Task: estimate the PBEsol on HSE06 geometries result for a Nb_i center in c-silicon (charge +1, spin 1, about C3v symmetry, nucleus: Si with 4 Si at 2.33 to 2.46 Å and 1 Nb at 2.44 Å, 2.44 Å from the atom with the most spin) (remark: sensitive to the k-mesh; rough, as it's sensitive to the k-mesh; the isotropic part lacks core polarization).
Answer: isotropic ²⁹Si hyperfine parameter A_iso 4.34 MHz and axial component b of the ²⁹Si hyperfine tensor (A∥ = a + 2b) 0.45 MHz